| formula | system | method | remark | equilibrium surface density of the adlayer, 200 °C, 10 Pa F2 [per nm²] | equilibrium surface density of the adlayer, 300 °C, 10 Pa F2 [per nm²] | equilibrium surface density of the adlayer, 400 °C, 10 Pa F2 [per nm²] |
|---|---|---|---|---|---|---|
| F-covered Pt(111) surface (atomic F adlayer) | A = 1.29 nm² | harmonic free energies on RPBE//rev-vdW-DF2 | rough, and ignores reactions | 14.8 | 14.8 | 14.8 |